DFT results

Crystal & Symmetry & Case & Method & Result \\
\hline
Ni & Fm-3m & B step (close-packed, with a triangular microfacet) on the (111) surface, unreconstructed, one layer high, from the vicinal (775) surface with terraces 13.4 Å wide & GGA-PBEsol & decrease in step formation energy per step period upon structural relaxation 57 meV; additional missing neighbours per period along the step compared with the terraces (within 2.94 Å) 2; periodicity L along the step direction 2.45 Å; height of the surface step 2.00 Å \\
W & Im-3m & step along [010] on the (100) surface, unreconstructed, one layer high, from the vicinal (701) surface with terraces 11.1 Å wide & GGA-PBEsol & decrease in step formation energy per step period upon structural relaxation 65 meV; additional missing neighbours per period along the step compared with the terraces (within 3.28 Å) 1; periodicity L along the step direction 3.16 Å; height of the surface step 1.58 Å \\